DFT results

| compound | space group | case | method | remark | result |
|---|---|---|---|---|---|
| SrSbS<sub>4</sub> | P-1, no. 2 | (001) plane strained biaxially by +1.5% | GGA-PBEsol | - | energy relative to the unstrained structure 1.354 meV atom⁻¹; ⟨σ<sub>∥</sub>⟩ (tension positive) 0.608 GPa |
| TaTiMoPd | P4mm, no. 99 | [100], [001] shear strain component = +4.5% | PET-MAD-S 1.6 (machine-learned potential) | - | energy relative to the unstrained structure 6.455 meV atom⁻¹; shear stress τ 2.777 GPa |
| MgPbSSe | R3m, no. 160 | [0001] axis strained by +2.4%, remaining dimensions unchanged | LDA | - | energy relative to the unstrained structure 4.221 meV atom⁻¹; uniaxial stress (+ tensile, − compressive) 2.498 GPa |
| post-perovskite Fe2O3 | Cmcm | -2.4% biaxial strain in the (001) plane | GGA-PBEsol | doubtful | energy relative to the unstrained structure 14.44 meV atom⁻¹; ⟨σ<sub>∥</sub>⟩ (tension positive) -11.55 GPa |
| CoPt<sub>7</sub> | Fm-3m, no. 225 | (001) plane strained biaxially by -2% | HSE | doubtful | energy relative to the unstrained structure 11.31 meV atom⁻¹; ⟨σ<sub>∥</sub>⟩ (tension positive) -6.567 GPa |
| CoPt<sub>4</sub> | I4/mmm, no. 139 | (001) plane strained biaxially by +1.6% | MACE-MPA-0 (machine-learned potential) | - | energy relative to the unstrained structure 5.961 meV atom⁻¹; ⟨σ<sub>∥</sub>⟩ (tension positive) 3.785 GPa |
| MnFeNi<sub>4</sub>Ga<sub>2</sub> | P4/mmm, no. 123 | [001] axis strained by +3%, remaining dimensions unchanged | GGA-PBEsol | doubtful | energy relative to the unstrained structure 7.114 meV atom⁻¹ |
| YAuOS | Cmme, no. 67 | (001) plane strained biaxially by +2%, remaining dimensions unchanged | GGA-PBEsol | - | energy relative to the unstrained structure 9.118 meV atom⁻¹; ⟨σ<sub>∥</sub>⟩ (tension positive) 4.250 GPa |
| Sr<sub>3</sub>CaSe<sub>4</sub> | Pm-3m, no. 221 | [110], [001] shear strain component = +3.38% | BLYP | - | energy relative to the unstrained structure 2.554 meV atom⁻¹; shear stress τ 0.771 GPa |
| scheelite-type BaWO4 | I41/a | +2.25% shear strain between [001] and [110] | GGA-PBEsol | - | energy relative to the unstrained structure 0.701 meV atom⁻¹; shear stress τ 0.601 GPa |
| Cr<sub>2</sub>NiAu | P4/mmm, no. 123 | uniaxial strain ∥ [110]: +2.4% | PET-OMat-S (machine-learned potential) | - | energy relative to the unstrained structure 6.650 meV atom⁻¹; uniaxial stress (+ tensile, − compressive) 6.385 GPa |
| C<sub>28</sub>H<sub>14</sub>Cl<sub>2</sub>N<sub>4</sub> | P-1, no. 2 | (001) plane strained biaxially by +0.75% | rev-vdW-DF2 | - | energy relative to the unstrained structure 0.053 meV atom⁻¹; ⟨σ<sub>∥</sub>⟩ (tension positive) 0.134 GPa |
| BaSrZrTiO<sub>6</sub> | F-43m, no. 216 | uniaxial strain ∥ [001]: +4.5% | r²SCAN | - | energy relative to the unstrained structure 20.27 meV atom⁻¹; uniaxial stress (+ tensile, − compressive) 10.23 GPa |
| Ga5PAs4 | Imm2 | +3% biaxial strain in the (001) plane, other dimensions held | GGA-PBEsol | - | energy relative to the unstrained structure 18.39 meV atom⁻¹; ⟨σ<sub>∥</sub>⟩ (tension positive) 4.312 GPa |
| Ti<sub>8</sub>Ge | I4/mmm, no. 139 | uniaxial strain ∥ [110]: -1% | GFN1-xTB (tight binding) | - | energy relative to the unstrained structure 0.504 meV atom⁻¹; uniaxial stress (+ tensile, − compressive) -0.976 GPa |
| UBi<sub>2</sub>O<sub>6</sub> | P-3m1, no. 164 | (0001) plane strained biaxially by +2% | r²SCAN | - | energy relative to the unstrained structure 8.378 meV atom⁻¹; ⟨σ<sub>∥</sub>⟩ (tension positive) 4.706 GPa |